First-principles data

According to DFT (PBEsol), Ti-doped polar orthorhombic ZrO₂ (Pca2₁) with Ti on 12.5% of cation sites ((111) epitaxial film, biaxial strain of 0%, alloy modelled by one Zr₂₈Ti₄O₆₄ SQS, spatially uniform switching by oxygen transit through the metal planes, via Pbcm) (remark: not checked against measurements) has a switching barrier of 107.1 meV per formula unit, an energy of the reversed state relative to the start, with the dopants left in place of 0.0 meV per formula unit and a spontaneous polarization (half the charge switched along c) of 69.6 μC/cm². According to DFT (r2SCAN), polar orthorhombic (Pca21) Hf₀.₅Zr₀.₅O₂ with La on 6.25% of the cation sites and H on 3.12% of the anion sites (zero external stress, one special quasi-random Hf₁₅Zr₁₅La₂O₆₂H₂ cell, domain-wall-free switching with interchange of the spacer and polar layers) (remark: the same calculation in r2SCAN+rVV10 missed its lab check; another path to the same state is lower; real films switch at far lower fields) has an intrinsic coercive field from the path's steepest slope (forward) of 12.4 MV/cm and an intrinsic coercive field from the path's steepest slope (backward) of 7.8 MV/cm. According to optB86b-vdW on r2SCAN geometries, Na dissolved in cubic NiSi₂ (space group Fm3̄m, No. 225) (Δμi ≤ 0 and vacancy E_f ≥ 0 as the only bounds on the rich limits, no limits from other compounds) (remark: not checked against measurements) has an equilibrium activation energy of diffusion as an interstitial, from its most stable site (Ni-rich) of 4.59 eV and an equilibrium activation energy of diffusion as an interstitial, from its most stable site (Si-rich) of 4.10 eV. At the DFT (r2SCAN) level, a vacancy on an O site near the interface of SiO₂ with polar-face 4H-SiC (structure model 4) (3.3 Å into the amorphous SiO2 from interface 1, the Si face, (0001), of 4H-SiC against SiO2, total charge 0, reaction: Si-Si + a free H atom → Si• + H-Si, or a bridge of H) (remark: one path at one site in one model; may include a change elsewhere in the stack; not checked against measurements) shows a reaction energy (final less initial state) of -2.21 eV. According to HSE06 on r2SCAN geometries, an O atom (bonded to 1 In, 1 Ga and 2 Zn at 1.93 to 2.30 Å) in amorphous In-Ga-Zn oxide (In:Ga:Zn = 2:1:3) (defect-free, quenched sample 5) (remark: such values missed their lab check; a learned potential made the glass) has a quadrupole coupling C_Q of ¹⁷O of -2.05 MHz. At the r2SCAN with half a core hole level, an O atom (neighbours Ga at 1.85 Å (which has 5 O), In at 2.16 Å (6 O), In at 2.23 Å (6 O)) in amorphous In-Ga-Zn oxide (In:Ga:Zn = 3:2:1) (defect-free, quenched sample 3, 1 eV broadening, energy scale calibrated to ZnO's measured peak) (remark: such values missed their lab check; a learned potential made the glass) shows an onset of the O K-edge absorption (where the cross-section reaches 0.25 Mb) of 531.32 eV, a centroid of the O K-edge absorption (over 528 to 548 eV) of 538.56 eV, a peak energy of the O K-edge absorption (1st of 3 peaks) of 532.8 eV, a peak energy of the O K-edge absorption (2nd of 3 peaks) of 537.5 eV and a peak energy of the O K-edge absorption (3rd of 3 peaks) of 545.3 eV. According to rev-vdW-DF2, the band of the C-H stretch of CH3 bonded to N (the 4th highest in wavenumber of 6 such; 2 modes per cell) at the reacting site after the step Hf(NMe2)4 → Hf(NMe2)3* + NMe2* on bare (101̄0) surface of AlN (computational cell 0.9 nm² in area) (remark: the product may have lower forms) has a mean length of the stretching bonds of 1.106 Å. At the HSE06 ΔSCF on r2SCAN+rVV10 geometries level, a C atom (in C2H6Al; bonded to 3 H and Al; one of 2 alike) of reacted AlMe3 (split into C2H6AlBr (with Br from the slab, with no bond to the surface) and CH3 (on Si)) on dimerized Si(100) (2×1) with a monolayer of Br, one on each dimer atom (surface coverage 0.85 nm⁻²) (remark: its lab check passed, but had no case like this; other products may be lower) shows a core-level C 1s binding energy (from the vacuum level of the adsorbate-free surface, calibrated to one measured line) of 288.71 eV. According to r2SCAN+rVV10, a 4-atom Sb nanocluster on a single-layer 1T-HfS₂ nanosheet (unreacted with the surface) (remark: this method missed its lab check; the flat form isn't level) has an energy of the heaped or upright form less the flat-lying form of -1.63 eV. According to DFT (r2SCAN), S at the Mo/TaN coincidence phase boundary, (110) plane of Mo against the N-terminated (0001) plane of WC-type TaN (ground-state interstitial site, one solute per 1.05 nm² of interface, 15:14 surface-cell match, rotation angle 0.4°, TaN under 1.4% and -0.7% in-plane strain) (remark: not checked against measurements; an idealized interface, with no sites tried inside the TaN) has a segregation energy from a substitutional site in bulk Mo (negative if bound) of -0.72 eV. At the r2SCAN+rVV10 level, P21/c-phase Hf₀.₅Zr₀.₅O₂ with 3.12% of the cation sites taken by Al and 1.56% of the anion sites taken by H (unstressed, disorder represented by a single Zr₁₆Hf₁₅AlO₆₃H quasirandom cell) (remark: not checked against measurements) shows an energy relative to the polar Pca21 phase of -33.5 meV per formula unit. At the r2SCAN with half a core hole level, an O atom (neighbours Ga at 1.89 Å (which has 5 O), Ga at 1.94 Å (6 O), In at 2.10 Å (6 O)) in amorphous multicomponent oxide with In, Ga and Zn cations in a mole ratio of 1:4:1 (defect-free quenched configuration #4, spectral broadening 1 eV, measured ZnO peak used as the energy calibration standard) (remark: such values missed their lab check; a learned potential made the glass) shows an onset of the O K-edge absorption (where the cross-section reaches 0.25 Mb) of 532.16 eV, a centroid of the O K-edge absorption (over 528 to 548 eV) of 539.15 eV, a peak energy of the O K-edge absorption (1st of 3 peaks) of 534.7 eV, a peak energy of the O K-edge absorption (2nd of 3 peaks) of 539.6 eV and a peak energy of the O K-edge absorption (3rd of 3 peaks) of 541.6 eV. According to HSE06 ΔSCF on r2SCAN geometries, Ga on Ge's site next to N on Ge's site in diamond-cubic Ge (space group Fd-3m) (at the measured lattice, charge 0, atom: N with 3 Ge at 2.08 to 2.09 Å and 1 Ga at 2.18 Å, part of the defect) (remark: such values missed their lab check; one k-point can split like atoms by about 0.3 eV; less sure, as charge may have moved towards the hole) has a core-level N 1s binding-energy shift (relative to N on Ge's site at charge -1) of 1.34 eV. At the r2SCAN-D4//ωB97X-D3(BJ) level, the reactant complex of the gas-phase oxidative addition RhCl3 + N2H4 → Rh(NH2)2Cl3 (singlet) (remark: not checked against measurements; a ground state's spin is unsure) shows an enthalpy at 298 K relative to the separated reactants of -189.4 kJ/mol. According to DFT (PBEsol), complex of one Si atom on an W site and one W vacancy in tetragonal WSi₂ (space group I4/mmm, No. 139) (remark: the same calculation in r2SCAN missed its lab check on diffusion in compounds; a lower path may exist) has a migration barrier (in the basal plane) of 4.67 eV, a migration barrier counted from the lowest metastable state on its path (in the basal plane) of 4.48 eV and a migration barrier (along c) of 6.81 eV. At the transition-state theory on rev-vdW-DF2//r2SCAN+rVV10 level, the ligand transfer O* + Hacnac → O-H* + acnac* (acnac = 4-iminopent-2-en-2-olate), which hands acnac to a top Al atom (originally bonded to 3 O) on clean α-Al₂O₃(0001) (periodic surface cell, 1.37 nm² in area) (remark: not checked against measurements) shows a log10 of the rate constant of crossing the barrier in s⁻¹ (from the adsorbed state, 150 °C) of 9.6, a log10 of the rate constant of crossing the barrier in s⁻¹ (from the adsorbed state, 250 °C) of 10.3 and a log10 of the rate constant of crossing the barrier in s⁻¹ (from the adsorbed state, 350 °C) of 10.7. At the PBEsol + Landauer transport level, the (224̄3)[11̄00] symmetric tilt grain boundary of hcp Zr (remark: the same calculation in r2SCAN missed its lab check; may depend on the cell's size) shows a specific resistance of 2.36 fΩ m², a mean electron reflection probability of 55.8 % and a Landauer conductance per area of 0.2366 ×10¹⁵ S/m². At the HISS level, Zn_Ga-Be_Ga in GaN (total magnetization (μB): 1 for q = -1, 0 for q = -2) (remark: the pair isn't bound at some charges; such values missed their lab check) shows a vertical emission energy if radiative (electron capture at charge -1) of 1.56 eV, a vertical photoionization energy (electron release from charge -2) of 3.37 eV, a vertical emission energy if radiative (hole capture at charge -2) of 0.69 eV and a vertical photoionization energy (hole release from charge -1) of 2.49 eV. According to PBEsol on HSE06 geometries, W_Ga in monoclinic InGaZnO₄ (space group P2/m, No. 10) (Ga and Zn ordered in rows, charge +1, spin 1, about Cs symmetry, nucleus: In with 6 O at 2.14 to 2.23 Å, 3.69 Å from the atom with the most spin, mean of 2 alike) has a quadrupole coupling eQVzz/h of ¹¹⁵In of 148 MHz and a net spin on the atom (in its Voronoi cell) of 0.011 electrons. According to r2SCAN-D4//ωB97X-D3(BJ), the gas-phase protolysis Pt(MeCp)(CH3)2I + HI → Pt(MeCp)(CH3)I2 + CH4 (remark: the same calculation in ωB97M-V missed its lab check on activation energies) has a transition-state enthalpy at 298 K (relative to the separated reactants, singlet path, step 2 of 2) of 85.5 kJ/mol. According to harmonic transition-state theory on rev-vdW-DF2, the reaction Mo((CH3)3CN)2Cl2* → Mo(CH3C(CH2)(CH3)N)((CH3)3CN)Cl2* + H* on Mo(110) precovered with 9.1 NH per nm² (slab area 1.75 × 10⁻¹⁴ cm² per cell) (remark: this method missed its lab check on clean surfaces' barriers; the layer rearranges into a higher form than its reference, and a lower one may exist; the layer has a lower arrangement that the search missed; may be too fast, as any rise to the separated fragments isn't counted) has a log10 of the forward rate constant in s⁻¹ (200 °C) of 3.7, a log10 of the forward rate constant in s⁻¹ (300 °C) of 5.3 and a log10 of the forward rate constant in s⁻¹ (400 °C) of 6.4. According to DFT (r2SCAN), hexagonal InN (P63mc) in which S substitutes for 2.78% of the N (dopant concentration 8.9×10²⁰ cm⁻³) (neutral dopants arranged periodically, fixed undoped r2SCAN cell, without spin-orbit interaction) (remark: not checked against measurements) has a Fermi level above the conduction band edge (undoped host with as many electrons in rigid bands) of 1.582 eV and a density of states at the Fermi level (undoped host with as many electrons in rigid bands) of 1.7e+21 per eV per cm³. At the RPBE on rescaled rev-vdW-DF2 geometries level, B migration at Cu(110) (toward the bulk) (B areal density 1.8 nm⁻², from the energetically preferred site in the top 2.15 Å to that 2.15–4.3 Å below the surface) (remark: not checked against measurements; a host atom moved far off its site) shows an overall barrier (without zero-point energy) of 0.86 eV. At the RPBE//rev-vdW-DF2 level, the reaction Al(CH3)3* → Al(CH3)2* + CH3* on Al-terminated RuAl(100) precovered with 1.9 chd per nm² (1.61 nm² cell, chd: 1,3-cyclohexadiene) (remark: the clean surface's cell may differ in width) shows an energy of the transition state less that on the clean surface, both relative to the gas of 0.30 eV.